Simulation summary

B19 MoRh by r²SCAN -> density 11.40 g cm⁻³, E_compound − E_competing phases 0 meV/atom, cohesive energy (E_coh) 5.73 eV atom⁻¹, density of states at the Fermi energy 0.74 per eV per atom
DyMgIn in P-62m by r²SCAN -> density 6.64 g cm⁻³, E_compound − E_competing phases -82 meV/atom, density of states at the Fermi energy 0.13 per eV per atom
Rb2AsS3 in C2/m by r²SCAN -> density 2.74 g cm⁻³, E_compound − E_competing phases 35 meV/atom, cohesive energy (E_coh) 3.14 eV atom⁻¹
sarcopside-type Ni3(PO4)2 by r2SCAN+U+rVV10 -> density 4.47 g cm⁻³, E_compound − E_competing phases -26 meV/atom
Sn2SeS in P21/m by r2SCAN+rVV10 -> density 5.59 g cm⁻³, E_compound − E_competing phases 4 meV/atom, cohesive energy (E_coh) 3.67 eV atom⁻¹
Na2BO2(OH) in Pnma by r²SCAN -> density 2.41 g cm⁻³, E_compound − E_competing phases -18 meV/atom, cohesive energy (E_coh) 4.78 eV atom⁻¹
Sc2CoZn in P4/mmm by r²SCAN -> density 5.19 g cm⁻³, E_compound − E_competing phases -7 meV/atom, cohesive energy (E_coh) 3.94 eV atom⁻¹, density of states at the Fermi energy 0.51 per eV per atom
α-Bi2Te3, no spin by rev-vdW-DF2 -> density 7.62 g cm⁻³ [experiment: Bi2Te3 (tellurobismuthite, R-3m): density = 7.815 g/cm³]
NaSi2N3 in Cmc21 by r²SCAN -> density 3.18 g cm⁻³, E_compound − E_competing phases -132 meV/atom, cohesive energy (E_coh) 5.35 eV atom⁻¹
Ag3AlF6 in C2/m by r2SCAN+rVV10 -> density 6.15 g cm⁻³, E_compound − E_competing phases -3 meV/atom, cohesive energy (E_coh) 4.13 eV atom⁻¹
SrAlH5 in Pbcm by r²SCAN -> density 2.74 g cm⁻³, E_compound − E_competing phases 8 meV/atom, cohesive energy (E_coh) 2.84 eV atom⁻¹
Sr2CdAs2 in Cmc21 by r2SCAN+rVV10 -> density 5.10 g cm⁻³, E_compound − E_competing phases -72 meV/atom, cohesive energy (E_coh) 3.42 eV atom⁻¹